Simulation summary

Task: estimate the r2SCAN result for In on Hf's site next to Si on Hf's site in monoclinic HfO2 in P21/c.
Answer: binding energy E<sub>b</sub> (positive = bound) for In<sub>Hf</sub>′ + Si<sub>Hf</sub><sup>•</sup> ⇌ (In<sub>Hf</sub>–Si<sub>Hf</sub>)<sup>×</sup> 0.71 eV and binding energy E<sub>b</sub> (positive = bound) for In<sub>Hf</sub>′ + Si<sub>Hf</sub><sup>×</sup> ⇌ (In<sub>Hf</sub>–Si<sub>Hf</sub>)′ 0.34 eV